{"compound": "La4FeRu3As4O4", "space_group": "P-42m", "method": "r2SCAN with spin–orbit coupling", "orbital moment μL of Fe for spins parallel to the c axis [μ_B]": 0.044}
{"compound": "Na5CoO2Te", "space_group": "P4/mmm", "method": "r2SCAN with spin–orbit coupling", "orbital moment μL of O for spins parallel to the c axis [μ_B]": -0.001, "orbital magnetic moment of oxygen with spins along the a axis [μ_B]": 0.002}
{"compound": "tetragonal Co1 Ir2 Rh5", "space_group": "I4/mmm, No. 139", "method": "r2SCAN with spin–orbit coupling", "orbital moment μL of Co for spins parallel to [0 1 −0.01] [μ_B]": 0.071, "orbital moment μL of Ir for spins parallel to [0 1 −0.01] [μ_B]": 0.011}
{"compound": "monoclinic Ge1 K1 Se3 V1", "space_group": "P21/m, No. 11", "method": "r2SCAN with spin–orbit coupling", "orbital moment μL of V for spins parallel to [0.95 0 1] [μ_B]": -0.016}